Simulation summary

Compound	Symmetry	System	Theory	Result	measured
tetragonal Rb2KTeH	P4/mmm, no. 123	neutral tellurium monovacancy (V_Te), supercell size: 40 atoms	LDA	calculated largest Eg near the Fermi energy 1.824 eV; calculated E_gap (HOMO-LUMO) 0.128 eV	-
cubic Cs2LiYI6	Fm-3m, no. 225	neutral yttrium monovacancy (V_Y), supercell size: 40 atoms	HSE06	calculated largest Eg near the Fermi energy 3.620 eV	-
rhombohedral IGZO	R3m, no. 160	lutetium at the indium position (Lu_In), sublattice concentration 1/4	r2SCAN0	calculated largest Eg near the Fermi energy 4.331 eV; calculated E_gap (HOMO-LUMO) 4.331 eV	undoped InGaZnO4 (R-3m): band gap 3.5 eV (single crystal)
Rb2LiAsO4	P21	-	HISS	calculated largest Eg near the Fermi energy 6.580 eV; calculated E_gap (HOMO-LUMO) 6.580 eV	-